Calculated properties

At the HSE06-D3(BJ)//r²SCAN+rVV10 level, the reaction N-H* + GaCl3 → N-GaCl2* + HCl (first ligand exchange) on GaN(10-10) terminated by Ga–NH2 and N–H groups (one per surface Ga and N, respectively) (0.99 nm² cell) shows a computed E_LUMO − E_HOMO of the thin slab before the step (surface states counted) of 3.57 eV, a top of the slab's occupied states referenced to vacuum before the step of -5.72 eV, a slab LUMO energy relative to vacuum before the reaction step of -2.15 eV, a computed post-reaction bandgap of the thin slab with surface states included and any volatile product desorbed of 3.58 eV, an E_HOMO − E_vac of the slab after the reaction step with any gaseous product removed of -7.12 eV and a slab ε_LUMO referenced to the vacuum level (after the step, any evolved gas removed) of -3.54 eV.